cubic LaO12W4 (Im-3m, #229)
functional: r2SCAN+U
energy of formation: -2.42 eV per atom

tetragonal CaO10Si4Sn (P4/ncc, #130)
functional: DFT (r2SCAN)
energy of formation: -2.84 eV per atom

trigonal Ga2MgPt2Sr (P-3m1, #164)
functional: DFT (r2SCAN)
energy of formation: -0.89 eV per atom

tetragonal Co4Hf5Zn (P4/mmm, #123)
functional: DFT (r2SCAN)
energy of formation: -0.37 eV per atom

Cs2TcO4 (Pnma)
functional: DFT (r2SCAN)
energy of formation: -1.86 eV per atom

rhombohedral Co3Te8 (R-3, #148)
functional: DFT (r2SCAN)
energy of formation: -0.10 eV per atom

monoclinic ClDyO4W (C2/m, #12)
functional: DFT (r2SCAN)
energy of formation: -2.85 eV per atom

NiRh2Zn3 (P-3m1)
functional: DFT (r2SCAN)
energy of formation: -0.39 eV per atom

cubic Ba2ScSe6Ta (Fm-3m, #225)
functional: r2SCAN+rVV10
energy of formation: -1.71 eV per atom

orthorhombic B4Fe2Ta (Immm, #71)
functional: DFT (r2SCAN)
energy of formation: -0.45 eV per atom

LiTlSm2S4 (Cmcm)
functional: r2SCAN+rVV10
energy of formation: -1.88 eV per atom

Nb2MoGe6 (C222)
functional: DFT (r2SCAN)
energy of formation: -0.23 eV per atom

orthorhombic GaS2Sc3 (Immm, #71)
functional: DFT (r2SCAN)
energy of formation: -1.62 eV per atom

hexagonal InNiTm (P-62m, #189)
functional: DFT (r2SCAN)
energy of formation: -0.57 eV per atom

cubic K2O6TiU (Fm-3m, #225)
functional: DFT (r2SCAN)
energy of formation: -3.00 eV per atom

tetragonal As4AuSi2 (I-42m, #121)
functional: DFT (r2SCAN)
energy of formation: 0.00 eV per atom